Calculated properties

| Crystal | Space group | Theory | Calculated band gap [eV] |
|---|---|---|---|
| RbMnRuCl₆ | P312 | hybrid DFT (HSE06) | 1.94 |
| Pt4Cu3Sn | I4/mmm | DFT (r2SCAN) | 0.00 |